Simulation summary

compound, space group, theory, result
Ba₂MgBi₂, "Cmc2₁, No. 36", r²SCAN+rVV10, single-crystal elastic constant C11 62.7 GPa; single-crystal elastic constant C12 20.7 GPa; single-crystal elastic constant C13 21.8 GPa; single-crystal elastic constant C22 47.6 GPa; single-crystal elastic constant C23 21.2 GPa; single-crystal elastic constant C33 35.3 GPa
Sr₄Rh₂HfO₉, "P321, No. 150", r²SCAN, single-crystal elastic constant C11 176 GPa; single-crystal elastic constant C12 67.5 GPa; single-crystal elastic constant C13 70.0 GPa; single-crystal elastic constant C33 256 GPa; single-crystal elastic constant C44 43.2 GPa; single-crystal elastic constant C14 6.5 GPa
Ba₄RhAg, "C2/c, No. 15", r²SCAN+rVV10, single-crystal elastic constant C46 -0.2 GPa
Na₂Ca₃Cl₈, "C2/m, No. 12", r²SCAN+rVV10, single-crystal elastic constant C46 1.8 GPa